{"formula": "monoclinic Pb₄Se₂TeS", "sg": "No. 8", "xc": "optB86b-vdW", "remark": "doubtful: it includes the strain energy of another functional's geometry", "enthalpy of mixing ΔH_mix from the C2/m end members Pb₂SeTe and Pb₂SeS [meV/atom]": 6.291}